GaIr2O6 in Cmmm by DFT (r2SCAN) → volume per atom 10.5 Å3/atom
rhombohedral Ag8ZnGa7O16 in R-3m, No. 166 by DFT (r2SCAN) → density 7.24 g/cm³, energy above the lowest-energy combination of other phases 14 meV atom⁻¹, cohesive energy (E_coh) 4.15 eV per atom, electronic DOS g(E_F) 0.21 per eV per atom
rhombohedral LiMgB3C3 in R-3c, No. 167 by DFT (r2SCAN) → formation enthalpy -0.27 eV per atom
rhombohedral ordered Mg6Zn6InTe6.5Se6.5 in R3, No. 146 by HSEsol → density 4.62 g/cm³